Simulation summary

| Formula | Symmetry | System | Functional | Calculated bandgap energy [eV] | lab value |
|---|---|---|---|---|---|
| (110)-oriented 3C-aluminium nitride surface | - | 4.6 Å thick film | DFT-HSE06 | 2.8 | bulk AlN (zinc blende, F-43m): band gap = 5.34 eV (indirect) |
| Ruddlesden-Popper Ba2SnO4 | I4/mmm | - | GLLB-SC | 5.6 | - |
| SrLaSn₈ | Amm2 | - | DFT (LDA) | 0.0 | - |
| chalcopyrite silver indium disulfide | - | - | DFT-r2SCAN | 0.7 | band gap = 1.87 eV (tetragonal chalcopyrite) |